[optPBE-vdW] RuKO3 in P2_1/c, #14, under biaxial strain of +0.5% in the (001) plane: largest spin moment on one atom = 0.613 μB